Simulation summary

r2SCAN+rVV10 run on single N atom adsorbed on Cu(100) (remark: not checked against measurements) finished: Eb of the adatom relative to the free atom (negative = bound) = -4.619 eV
r2SCAN+rVV10 run on a single Mo adatom on Ru(0001) with Ge in a quarter of its top layer (remark: this method missed its lab check on metal adatoms; the slab's magnetism may be an artefact; the added element's arrangement is assumed) finished: Eb of the adatom relative to the free atom (negative = bound) = -4.248 eV